Computed values

carbon dangling bond (C on a top-layer Si site, with three C neighbors) near the interface between SiO2 and the polar faces of 4H-SiC (model 4), 0.9 Å into the 4H-SiC from interface 1, the Si face, (0001), of 4H-SiC against SiO2, total charge 0, reaction: C-Cl + H2O → C-OH + HCl
functional: r2SCAN meta-GGA
remark: one path at one site in one model; an end point may not be fully relaxed; not checked against measurements
saddle-point energy measured from the neutral passivated site and a gas-phase H2O molecule at infinite separation: 2.59 eV
relative energy of the final state (zero = neutral passivated site alone + H2O gas): 0.51 eV

Ga dangling bond back-bonded to three N atoms near the interface of SiO2 on the polar faces of GaN, 0.7 Å into the GaN from interface 1, the Ga face, (0001), of GaN against SiO2, total charge 0, reaction: among the atoms of Ga-H + H2O, a step that breaks Ga-H and O-H and forms Ga-O, Ga-H and H-H
functional: HSE06 hybrid DFT
remark: one path at one site in one model; a more direct path may be much lower; not checked against measurements
saddle-point energy measured from the neutral passivated site and a gas-phase H2O molecule at infinite separation: -0.21 eV